First-principles data

According to HSEsol, B substituting for Ge in SnGeSiN4 in P21/m (16.7% B) has a theoretical maximum bandgap in the neighbourhood of the Fermi energy of 1.789 eV, a theoretical energy separation between the highest filled and lowest empty states of 1.035 eV, a net spin magnetisation per cell of 1 μB and a highest spin moment of any atom of 0.464 μB.
According to GFN1-xTB (tight binding), an atomically thin sheet of MoS2 has a theoretical bandgap energy of 1.24 eV.
At the GGA-PBE level, a sheet of HfZr2Se6 in R-3 (3 layers) shows an E_vac − E_VBM of 5.69 eV.
At the GGA-PBE level, CdZnO2 in P3m1 shows a unit cell dimension a of 3.447 angstrom and a lattice parameter c of 11.38 angstrom.
According to GGA-PBE, Zr3N2(0001) in R-3c (slab thickness = 7.8 Å) has a surface energy of 2.45 J/m^2.
At the GGA-PBEsol level, VGeO4(0 1 0) in Cmmm (slab thickness = 9.7 Å) shows a DOS within ~0.2 eV of EF of 0.359 states/eV per atom, a spin polarization near the Fermi level of 87.82 % and a highest spin moment of any atom of 1.143 μB.
At the HSEsol level, WMoSe2Te2 in P3m1 shows a theoretical maximum bandgap in the neighbourhood of the Fermi energy of 0.953 eV and a theoretical energy separation between the highest filled and lowest empty states of 0.953 eV.
At the AM05 level, Ru2CuAg in P2/m shows a DOS within ~0.4 eV of EF of 1.155 states/eV per atom and an excess enthalpy over a mechanical mixture of R-3m RuCu and R-3m RuAg of 29.25 meV/atom.